Computed values

[PET-OMat-S (machine-learned potential)] Au3BiSb2Sn6 (C2/m, monoclinic), +1.5% uniaxial strain parallel to [001]: E(ε) − E(0) = 1.049 meV per atom, σ_uniaxial (tensile > 0) = 0.825 GPa
[SevenNet-0 (machine-learned potential)] Al2Hf6Pt (P-62m, hexagonal), -1% (11-20) biaxial strain: E(ε) − E(0) = 0.929 meV per atom, average in-plane stress (tensile positive) = -0.732 GPa